Calculated properties

Calculations on ZnAl<sub>2</sub>GeO<sub>6</sub> (space group P-3m1) with rev-vdW-DF2 yield a ρ of 4.441 g/cc, an average distance from each atom to its closest neighbor of 1.848 angstrom, a unit cell dimension a of 2.996 angstrom, a lattice constant c of 13.85 angstrom and an average distance from the Al site to its 4 nearest neighbors of 1.795 angstrom. Calculations on MnCo2Pb (space group Fm-3m) (-0.75% uniaxial strain along [001]) with DFT (PBEsol) yield a ρ of 11.69 g/cc, an average distance from each atom to its closest neighbor of 2.598 angstrom, a shortest Co nearest-neighbour distance of 2.598 angstrom, a longest center-to-vertex distance in the Co coordination polyhedron of 2.598 angstrom and a mean transverse normal strain of 0.298 %. Calculations on W<sub>5</sub>CoRu<sub>5</sub>Pt intermetallic (space group Imm2) with r2SCAN meta-GGA yield a ρ of 16.19 g/cc, an average distance from each atom to its closest neighbor of 2.670 angstrom, a unit cell dimension a of 3.890 angstrom, a b of 11.73 angstrom, a lattice constant c of 7.542 angstrom and an average distance from the W site to its first coordination shell of 2.730 angstrom. Calculations on EuNiSn3 (space group I4mm) with DFT (PBEsol) yield a ρ of 8.123 g/cc, an average distance from each atom to its closest neighbor of 2.649 angstrom, a unit cell dimension a of 4.669 angstrom, a lattice constant c of 10.63 angstrom and an average distance from the Sn site to its first coordination shell of 2.494 angstrom. Calculations on perovskite YbGaO<sub>3</sub> with DFT (PBEsol) yield a ρ of 8.970 g/cc, an average distance from each atom to its closest neighbor of 2.021 angstrom, a unit cell dimension a of 5.519 angstrom, a b of 7.477 angstrom, a lattice constant c of 5.217 angstrom and an average distance from the Ga site to its 6 nearest neighbors of 1.987 angstrom. With r2SCAN meta-GGA, we obtain for niobium titanium nitride (Nb<sub>2</sub>Ti<sub>3</sub>N<sub>5</sub>) (space group P-6m2) a ρ of 6.459 g/cc, an average distance from each atom to its closest neighbor of 2.177 angstrom, a unit cell dimension a of 2.924 angstrom, a lattice constant c of 13.87 angstrom and an average distance from the Ti site to its 6 nearest neighbors of 2.173 angstrom. Calculations on NbMo<sub>2</sub>Se<sub>2</sub>Te<sub>4</sub> (space group P3m1) with r2SCAN+rVV10 yield a ρ of 6.986 g/cc, an average distance from each atom to its closest neighbor of 2.681 angstrom, a unit cell dimension a of 3.513 angstrom, a lattice constant c of 21.20 angstrom and an average distance from the Nb site to its 6 nearest neighbors of 2.614 angstrom. With DFT (PBEsol), we obtain for DyAuPd<sub>4</sub> intermetallic (space group F-43m) a ρ of 12.85 g/cc, an average distance from each atom to its closest neighbor of 2.763 angstrom, a unit cell dimension a of 7.403 angstrom and an average distance from the Dy site to its 16 nearest neighbors of 3.104 angstrom.